ωB97M-V/SMD//B3LYP-D4 run on the first intermediate in the aqueous cleavage of the Si-Ge bond of SiH(GeH3)(OH)-GeH3 (a cluster model of SiGe) by F⁻, 3 further explicit waters, etchant at 1 mol/L, associative path; at this point: adduct finished: Si-Ge Wiberg bond order (bond to the leaving group) = 0.90, IAO charge on the central Si atom = 0.99 e, leaving-germanium IAO charge = 0.12 e, Si–F Wiberg index for the newly created bond = 0.37
TASK run on interstitial H atom near the interface of a HfO₂ layer on Si(001), 6.9 Å into the amorphous HfO2 from interface 2, the lower (001) face of Si against HfO2, bonded to 1 O at charge +1, bonded to 2 Hf at charge -1 (remark: one site in one model; the same calculation in HSE06 missed its lab check) finished: Et − Ev (+1/-1), Si = 0.93 eV